Computed values

BiAt in C2/m, No. 12, Se_Bi (3-fold site), 1 in 12
functional: r2SCAN+D4
theoretical largest eigenvalue gap in the neighborhood of the Fermi level: 0.377 eV
theoretical HOMO-LUMO energy gap ΔE_HL: 0.000 eV

MgCd5HgTe7 in P1, No. 1, Hg_Cd^{0} (site 2 of 5), 28-atom cell, from the pure elements
functional: optB88-vdW
remark: doubtful: it includes the strain energy of another functional's geometry
defect formation energy: 0.72 eV

Ag2Se in Pnma, (010) surface, 7.2 Å film
functional: PBEsol+D3(BJ)
remark: doubtful: it includes the strain energy of another functional's geometry
surface energy per unit area: 1.04 J m-2

V6AsP in Pm-3, No. 200
functional: optB88-vdW
remark: doubtful: it includes the strain energy of another functional's geometry
ΔH_mix relative to V3P (Pm-3n) and V3As (Pm-3n): 6.289 meV/atom

Sc4Au3In in R-3m, (11-20) surface, 7.2 Å film
functional: r2SCAN meta-GGA
mean nearest-neighbor separation: 2.847 angstrom
slab thickness d between the centres of the outermost atoms: 5.894 angstrom
minimum distance between any two atoms: 2.740 angstrom

MoSi3C4 in P1, No. 1, Vac_C^{0} (site 2 of 4), 32-atom cell
functional: r2SCAN meta-GGA
mean outward relaxation of the nearest neighbours around the defect: -0.153 angstrom

Ag2GeSbS4 in Pmn2_1, No. 31
functional: HISS
theoretical E_gap: 0.00 eV

MgHg2Te3 in P3m1, No. 156, Se_Te (site 3 of 6), 1 in 18
functional: HSE06 hybrid DFT
theoretical largest eigenvalue gap in the neighborhood of the Fermi level: 0.403 eV
theoretical HOMO-LUMO energy gap ΔE_HL: 0.403 eV

HfRh3Ge2 in P63/mmc, neutral Rh interstitial, 36-atom cell
functional: r2SCAN meta-GGA
near-Fermi-level density of states (DOS, window half-width ≈ 0.4 eV): 0.359 states/eV per atom

CsRb2Ag3AsP in R3m, No. 160
functional: rSCAN
V/N: 30.1 A^3/atom

CaB2C2(100) surface in I4/mcm, No. 140, 8.0 Å film
functional: HSE06 hybrid DFT
theoretical lowest direct bandgap: 2.568 eV

TiPd4(110) surface in I4/m, No. 87, 13.1 Å film
functional: r2SCAN+SOC
surface energy per unit area: 1.80 J m-2